r2SCAN+U gives Cs3WCl2F6 (C2/m) a mean atomic spin moment of tungsten including its induced spin density of 1 μ_B. DFT (r2SCAN) predicts that triclinic Mg2WMoO6 (P1) has a mean atomic spin moment of tungsten including its induced spin density of 0.84 μ_B and a mean atomic spin moment of molybdenum including its induced spin density of 2.74 μ_B. r2SCAN+U+rVV10 predicts that orthorhombic CoICl (Pna21) has a mean atomic spin moment of cobalt including its induced spin density of 3 μ_B. r2SCAN+U predicts that bandylite (Cu[B(OH)4]Cl) has a mean atomic spin moment of copper including its induced spin density of 1 μ_B. DFT (r2SCAN) gives monoclinic CrTeSe (P21/m) a mean atomic spin moment of chromium including its induced spin density of 2.52 μ_B. DFT (r2SCAN) predicts that orthorhombic Mo2NiPd6 (Fmmm) has a mean atomic spin moment of nickel including its induced spin density of 1.21 μ_B. r2SCAN+rVV10 gives orthorhombic C6H8MnN8O4 (Pnnm) a mean atomic spin moment of manganese including its induced spin density of 5 μ_B. DFT (r2SCAN) predicts that trigonal FeScIrO6 (P-31c) has a mean atomic spin moment of iron including its induced spin density of 4.51 μ_B and a mean atomic spin moment of iridium including its induced spin density of 2.51 μ_B. DFT (r2SCAN) predicts that tetragonal V2MnFe (P4/mmm) (remark: may be wrong, to judge by measurements) has a mean atomic spin moment of vanadium including its induced spin density of 2.18 μ_B, a mean atomic spin moment of manganese including its induced spin density of 2.89 μ_B and a mean atomic spin moment of iron including its induced spin density of 2.47 μ_B. DFT (r2SCAN) predicts that rhombohedral PdF3 (palladium(II,IV) fluoride) (R-3c) has a mean atomic spin moment of palladium including its induced spin density of 0.99 μ_B. DFT (r2SCAN) gives Y2Mn3Al (R-3m) a mean atomic spin moment of manganese including its induced spin density of 3.56 μ_B. DFT (r2SCAN) gives cubic CrAsTe (P213) a mean atomic spin moment of chromium including its induced spin density of 3 μ_B.